Compound & Case & Method & Remark & ⁷¹Ga NMR quadrupolar coupling parameter C_Q [MHz] \\
\hline
amorphous oxide with a metal composition of In:Ga:Zn = 1:2:1 & Ga atom (bonded to 4 O at 1.80 to 1.88 Å), undefected host, quenched structure no. 1 & LAK on r2SCAN geometries & such values missed their lab check; a learned potential made the glass & 18.6 \\
amorphous oxide with a metal composition of In:Ga:Zn = 1:3:2 & Ga atom (bonded to 4 O at 1.82 to 1.86 Å), undefected host, quenched structure no. 3 & r2SCAN with semicore states & such values missed their lab check; a learned potential made the glass & -14.8 \\
amorphous Ga-Zn-O with Ga:Zn = 5:1 & Ga atom (bonded to 5 O; 3.50 Å from the defect) at an O vacancy (charge +2; the missing O was bonded to 3 Ga; nearest metals Ga at 2.3 Å, Ga at 2.3 Å, Ga at 2.6 Å, Ga at 2.8 Å and Ga at 3.5 Å) & HSE06 on r2SCAN geometries & such values missed their lab check; a learned potential made the glass & -12.8 \\
low-density a-InGaZnO4 model with ρ = 4.75 g·cm⁻³ & Ga atom (bonded to 4 O at 1.82 to 1.89 Å) (the higher in coupling of 2 such), undefected host, quenched structure no. 5 & LAK on r2SCAN geometries & such values missed their lab check; a learned potential made the glass & 22.8 \\